Simulation summary

Calculations on rhombohedral La-Y-Al compound LaYAl6 (space group R3m) with r2SCAN meta-GGA yield an absorption cross section per particle volume (C_abs/V) for a small sphere immersed in water, 400 to 700 nm of 11 μm²/μm³ and an absorption cross section per particle volume (C_abs/V) for a small sphere immersed in water, 700 to 1350 nm of 3.6 μm²/μm³.